compound; symmetry; method; highest Γ phonon frequency (with NAC) [cm⁻¹]; LO phonon frequency at Γ [cm⁻¹]
LiI; Fm-3m; PBE0; 277; 277